Simulation summary

## V–Pb pair (neutral atoms, isolated), lowest-energy state found, separate α and β spatial orbitals
scalar-relativistic r²SCAN results
mean-square total spin ⟨S²⟩ at a distance of 1.3 Å: 4.44
mean-square total spin ⟨S²⟩ at a distance of 1.4 Å: 4.26
mean-square total spin ⟨S²⟩ at a distance of 1.5 Å: 4.16
mean-square total spin ⟨S²⟩ at a distance of 1.6 Å: 4.14
mean-square total spin ⟨S²⟩ at a distance of 1.8 Å: 4.14
mean-square total spin ⟨S²⟩ at a distance of 2 Å: 4.40

## Lu–Bi pair (neutral atoms, isolated), lowest-energy state found, separate α and β spatial orbitals
scalar-relativistic r²SCAN results
mean-square total spin ⟨S²⟩ at a distance of 1.6 Å: 0.00
mean-square total spin ⟨S²⟩ at a distance of 1.8 Å: 0.00
mean-square total spin ⟨S²⟩ at a distance of 2 Å: 0.00
mean-square total spin ⟨S²⟩ at a distance of 2.2 Å: 0.00
mean-square total spin ⟨S²⟩ at a distance of 2.4 Å: 0.00
mean-square total spin ⟨S²⟩ at a distance of 2.6 Å: 0.00

## Ni–Tl pair (neutral atoms, isolated), lowest-energy state found, separate α and β spatial orbitals
scalar-relativistic r²SCAN results
mean-square total spin ⟨S²⟩ at a distance of 0.8 Å: 0.76
mean-square total spin ⟨S²⟩ at a distance of 0.9 Å: 3.76
mean-square total spin ⟨S²⟩ at a distance of 1 Å: 3.76
mean-square total spin ⟨S²⟩ at a distance of 1.1 Å: 3.77
mean-square total spin ⟨S²⟩ at a distance of 1.2 Å: 0.76
mean-square total spin ⟨S²⟩ at a distance of 1.3 Å: 0.79

## Sn–Te pair (neutral atoms, isolated), lowest-energy state found, separate α and β spatial orbitals
scalar-relativistic r²SCAN results
mean-square total spin ⟨S²⟩ at a distance of 1.4 Å: 0.00
mean-square total spin ⟨S²⟩ at a distance of 1.5 Å: 0.00
mean-square total spin ⟨S²⟩ at a distance of 1.6 Å: 0.00
mean-square total spin ⟨S²⟩ at a distance of 1.8 Å: 0.00
mean-square total spin ⟨S²⟩ at a distance of 2 Å: 0.00
mean-square total spin ⟨S²⟩ at a distance of 2.2 Å: 0.00

## an isolated pair of neutral Ti and Ag atoms, lowest electronic state found, spin-unrestricted
scalar-relativistic r²SCAN results
mean-square total spin ⟨S²⟩ at a distance of 0.6 Å: 3.77
mean-square total spin ⟨S²⟩ at a distance of 0.7 Å: 3.77
mean-square total spin ⟨S²⟩ at a distance of 0.8 Å: 3.78
mean-square total spin ⟨S²⟩ at a distance of 0.9 Å: 3.78
mean-square total spin ⟨S²⟩ at a distance of 1 Å: 3.79
mean-square total spin ⟨S²⟩ at a distance of 1.1 Å: 3.79

## an isolated pair of neutral Al and Ir atoms, lowest electronic state found, spin-unrestricted
scalar-relativistic r²SCAN results
mean-square total spin ⟨S²⟩ at a distance of 2 Å: 2.05

## an isolated pair of neutral K and Kr atoms, lowest electronic state found, spin-unrestricted
scalar-relativistic r²SCAN results
mean-square total spin ⟨S²⟩ at a distance of 2 Å: 0.75
mean-square total spin ⟨S²⟩ at a distance of 2.2 Å: 0.75
mean-square total spin ⟨S²⟩ at a distance of 2.4 Å: 0.75
mean-square total spin ⟨S²⟩ at a distance of 2.6 Å: 0.75
mean-square total spin ⟨S²⟩ at a distance of 2.8 Å: 0.75
mean-square total spin ⟨S²⟩ at a distance of 3 Å: 0.75

## Rb–Pd pair (neutral atoms, isolated), lowest-energy state found, separate α and β spatial orbitals
scalar-relativistic r²SCAN results
mean-square total spin ⟨S²⟩ at a distance of 2.2 Å: 0.75
mean-square total spin ⟨S²⟩ at a distance of 2.4 Å: 0.76